Co<sub>3</sub>Ni<sub>2</sub>Cu<sub>5</sub> (No. 156) by EAM (force field) → incompressibility 145 GPa
(11-20)-oriented CsSrBiBr<sub>6</sub> surface (No. 149), film 11.5 angstroms in thickness by HISS (remark: doubtful: it includes the strain energy of another functional's geometry) → E<sub>surf</sub> 0.2 J m-2
rock-salt InP (Fm-3m), Ca substituting for In, 1 in 16 by HSE06 → ΔE<sub>sub</sub> -1.7 eV
CaMg<sub>2</sub>Cu<sub>4</sub> (No. 140) by PBEsol → lowest zone-centre optic mode frequency (negative when imaginary) 71.69 cm^-1